harmonic transition-state theory on r2SCAN+rVV10//rev-vdW-DF2 predicts that the decomposition of *RhCl(CO)2 to *RhCl(CO) and *CO on C2H5-modified Rh(111) (C2H5 coverage 5.0 nm⁻²) (slab cell with a surface area of 1.01 nm²) (remark: the same calculation in rev-vdW-DF2 missed its lab check on clean surfaces' barriers; the layer rearranges into a higher form than its reference, and a lower one may exist; the saddle has no imaginary mode on a rigid slab; the slab's lower magnetic state isn't used; may be too fast, as any rise to the separated fragments isn't counted) has a log10 of the forward rate constant in s⁻¹ (200 °C) of 12.7, a log10 of the forward rate constant in s⁻¹ (300 °C) of 12.7 and a log10 of the forward rate constant in s⁻¹ (400 °C) of 12.6.

harmonic transition-state theory on rev-vdW-DF2 predicts that the reaction Ir(cod)(Cp)* → Ir(cod)* + (Cp)* on Ir(211) precovered with 7.7 O per nm² (1.82 nm² cell, cod: 1,5-cyclooctadiene) (remark: this method missed its lab check on clean surfaces' barriers; DFT didn't follow the whole path; may be too fast, as any rise to the separated fragments isn't counted) has a log10 of the forward rate constant in s⁻¹ (200 °C) of 2.3, a log10 of the forward rate constant in s⁻¹ (300 °C) of 4.1 and a log10 of the forward rate constant in s⁻¹ (400 °C) of 5.4.